Compound & Symmetry & Functional & Result \\
\hline
FrAgThS3 (francium silver thorium sulfide) & Cmcm, #63 & r2SCAN+rVV10 shifted to the HSE06 gap & refractive index n_a at 589 nm 2.48; RI at 589 nm (along b) 2.28; refractive index at 589 nm for light polarized along c 2.48 \\
Cr3Cl5F & Cmmm & r2SCAN+U+rVV10 shifted to the HSE06 gap & refractive index n_a at 589 nm 1.87; RI at 589 nm (along b) 1.86; refractive index at 589 nm for light polarized along c 1.91 \\
C10H16ClN3O3 & P-1, #2 & r2SCAN+rVV10 shifted to the HSE06 gap & refractive index at 589 nm in a direction 23° from the a axis 1.58; n (λ = 589 nm, E at 16° to c) 1.81; refractive index for 589 nm light polarised at an angle of 37° to the b-axis 2.60 \\
Y3BiO6 & Cmc21 & r2SCAN shifted to the HSE06 gap & refractive index n_a at 589 nm 2.21; RI at 589 nm (along b) 2.27; refractive index at 589 nm for light polarized along c 2.29 \\
C6H9N3S & P-1, #2 & r2SCAN+rVV10 shifted to the HSE06 gap & n (λ = 589 nm, E at 46° to c) 1.64; refractive index for 589 nm light polarised at an angle of 29° to the b-axis 1.87; refractive index at 589 nm in a direction 35° from the a axis 2.07 \\
MnIn2Se3S & P1, #1 & r2SCAN+rVV10 shifted to the HSE06 gap & refractive index for 589 nm light polarised at an angle of 63° to the b-axis 2.72; refractive index for 589 nm light polarised at an angle of 29° to the b-axis 2.80; n (λ = 589 nm, E at 32° to c) 2.85 \\
GdHS & P-6m2, #187 & r2SCAN shifted to the HSE06 gap & n(E ⊥ c) at 589 nm 2.80; refractive index at 589 nm for light polarized along c 2.76 \\
Tl3UGe2Te6 & C2/m, #12 & r2SCAN+rVV10 shifted to the HSE06 gap & refractive index at 589 nm in a direction 50° from the a axis 4.83; RI at 589 nm (along b) 4.89; n (λ = 589 nm, E at 33° to c) 5.23 \\
CaYb(CN2)Br2 & Cm, #8 & r2SCAN shifted to the HSE06 gap+SOC & n (λ = 589 nm, E at 23° to c) 1.97; RI at 589 nm (along b) 2.01; refractive index at 589 nm in a direction 15° from the a axis 2.24 \\
Cs3(B12H12)Br & R-3m & r2SCAN shifted to the HSE06 gap & n(E ⊥ c) at 589 nm 1.79; refractive index at 589 nm for light polarized along c 1.78 \\
MnAu2I4 (manganese gold iodide) & I-42m, #121 & r2SCAN+U+rVV10 shifted to the HSE06 gap & n(E ⊥ c) at 589 nm 2.61; refractive index at 589 nm for light polarized along c 2.51 \\
RbSrZnBr5 (rubidium strontium zinc bromide) & C2/c, #15 & r2SCAN+rVV10 shifted to the HSE06 gap & n (λ = 589 nm, E nearly ⊥ bc) 1.73; RI at 589 nm (along b) 1.74; n (λ = 589 nm, E at 7° to c) 1.74 \\